At the r²SCAN level, monoclinic Ta₂NbVO₁₀ (space group Pm) shows a minimum first-shell distance around V of 1.602 Å and a distance from V to its farthest first-shell neighbor of 2.038 Å. According to GGA-PBE, tetragonal CoPtSi₄ (space group P4/mmm) has a ΔH_f of -0.46 eV per atom. According to r²SCAN, tetragonal Cu₂CdTiS₄ (space group I4̄2m) has a V/N of 20.1 Å³/atom. At the LDA level, wurtzite indium monophosphide (space group P6₃mc) shows a ΔH_f of -0.22 eV per atom. When InP (F-43m) is measured, the formation enthalpy is -88.7 kJ/mol (298 K). According to LDA, an ultrathin sheet of BiInSeTe₂ has a computed E_g (direct) of 0.808 eV. At the WC level, monoclinic Pt₃CoGeSi₃ (space group Pm) (at the lattice parameters of Pt₃PdGeSi₃) shows a computed VBM–CBM gap of 0.00 eV. According to GGA-PBE, α-Ta2C (space group P-3m1) (-2% biaxial strain in the (0001) plane) (remark: without LO-TO splitting) has a highest optical phonon frequency at Γ of 674 cm⁻¹. At the revTPSS level, orthorhombic W₂MoSi₆ (space group C222) (remark: doubtful: it includes the strain energy of another functional's geometry) shows a ΔH_f of -0.51 eV per atom.